a wurtzite AlN(0001) capacitor with short-circuited Pt(111) electrodes (8 cation planes thick, fcc Pt strained to fit the film, abrupt single-domain model, with 1/3 N removed and 1/3 O added for each outermost cation at its top interface, polarized away from the top interface) was studied in r2SCAN+rVV10 (remark: not checked against measurements; an electrode reconstructed; an electrode reconstructed in the reference capacitor; includes any change in the interface's reconstruction), where its energy change from the stoichiometric interface (relative to N2 and O2 at 0 K, uncorrected) equals -3.64 eV per N replaced.